| formula | case | method | remark | A_iso(¹³⁹La) [MHz] | anisotropic ¹³⁹La hyperfine coupling constant b (A∥ = a + 2b) [MHz] |
|---|---|---|---|---|---|
| hexagonal La2O3 | (Vac_La + Si_La) complex, charge -1, spin 1/2, about C1 symmetry, nucleus: La with 7 O at 2.35 to 2.99 Å, 4.15 Å from the atom with the most spin | DD-PBE0 on HSE06 geometries | this charge is never the stable one; the isotropic part lacks core polarization | 1.77 | 2.80 |